Compound & Space group & Case & Theory & Remark & Result \\
\hline
the gas-phase reaction Zn(OiPr)2 → ZnH(OiPr) + Me2CO & - & - & r²SCAN-D4//PBE0-D3(BJ) & not checked against measurements & reaction enthalpy at 298 K 71.5 kJ/mol \\
reduced-density amorphous InGaZnO4 (ρ = 5.53 g cm⁻³) & - & Ga atom (bonded to 4 O; 2.87 Å from the defect) at interstitial H (charge +1; as a hydroxyl; nearest metals Zn at 2.5 Å, In at 2.6 Å, In at 2.6 Å, In at 2.7 Å and Ga at 2.9 Å) & LAK on r²SCAN geometries & such values missed their lab check; a learned potential made the glass & quadrupole coupling C_Q of ⁷¹Ga 15.1 MHz \\
boron–cobalt neutral-atom pair in isolation & - & state: lowest found, energy reference: free atoms & scalar-relativistic CCSD(T) & not checked against measurements & interaction energy (0.1 Å apart) 9643.3 eV; interaction energy (0.125 Å apart) 6728.3 eV; interaction energy (0.15 Å apart) 4909.4 eV; interaction energy (0.2 Å apart) 2815.2 eV; interaction energy (0.25 Å apart) 1727.8 eV; interaction energy (0.3 Å apart) 1123.8 eV \\
H atom transfer from adsorbed COH to the Si-terminated Mo3Si(110) surface, leaving CO* & - & - & rev-vdW-DF2 & not checked against measurements & reaction energy (each species adsorbed separately) -1.05 eV \\
cubic NiAl & Pm-3m, no. 221 & B interstitial defect, ground-state configuration, B adjacent to 2 Ni and 4 Al & r2SCAN meta-GGA & - & Bader charge of B -1.70 e; Bader volume of B 12.8 Å³ \\
MoO2Cl2 adsorbed on bare Mo(110) & - & coverage 0.89 per nm², reacted: split into MoCl (on Mo), 2 × O (on Mo) and Cl (on Mo), 2 Mo-O and 1 Mo-Cl bonds opened & rev-vdW-DF2 & the same calculation in r2SCAN+rVV10 missed its lab check; other products may be lower & reactive adsorption energy from the gas (negative if exothermic) -5.30 eV \\
gaseous AlH(NMe2)2 & - & name: bis(dimethylamido)hydridoaluminium & ωB97M-V//ωB97X-D3(BJ) & not checked against measurements & adiabatic ionization energy 7.72 eV \\
interstitial H at the coincidence interface of Si-terminated CoSi2(111) with N-terminated WC-type TaN(0001) & - & one solute atom per 0.86 nm², matched at 7:12 surface cells, rotated by 10.9°, TaN strained by -2.2% and -2.2% & r2SCAN meta-GGA & not checked against measurements; an idealized interface, with no sites tried inside the TaN; a lower structure may exist; the clean interface may be only metastable; the conductor would break within itself first; the fracture surfaces are metastable & free-surface segregation energy from an interstitial site in bulk CoSi2 (negative if bound) (solute on the TaN fracture surface) -2.21 eV \\